Within HSE06+D3, In₇Sb₂₄AsS₄₈ (space group Cm) is found to have a theoretical energy gap of 1.77 eV. Within r2SCAN+rVV10, RhB26N27 (space group Cm) is found to have a B_0 of 140 GPa. HfCuGa (space group P6₃/mmc) was studied in DFT-PBEsol, where its volume per atom equals 15.7 Å3/atom. Within DFT-r2SCAN, BaYCuFeO₅ (space group P4mm) is found to have a theoretical energy gap of 0.46 eV.